r2SCAN+rVV10 run on SiO₂(101) (α-cristobalite, 4.9 single silanols/nm²), reaction O-Zr(NEtMe)3* → O-Zr(NEtMe)(NMeCHMe)* + HNEtMe (hydrogen transfer between ligands; following O-H* + Zr(NEtMe)4 → O-Zr(NEtMe)3* + HNEtMe; the grafted Zr is bonded to one O and one OH of the surface), in-plane supercell area of 1.63 nm² finished: ZPVE correction to the barrier = -0.13 eV